First-principles data

Compound; System; Method; Remark; Overall activation barrier including product desorption (maximum energy increase from any state to a subsequent one) [eV]
RuAl(110) with 4.0 F per nm² on its terrace; etch step *RuF2 + *F → RuF3(g) (the Ru is an adatom, and takes F from the terrace), 1.00 nm² cell; RPBE//r²SCAN+rVV10; "not checked against measurements; a higher saddle may lie on the way; a structure isn't fully relaxed; its electronic state is in doubt; r2SCAN+rVV10's magnetism here may be an artefact; the open-shell product is less sure"; 3.74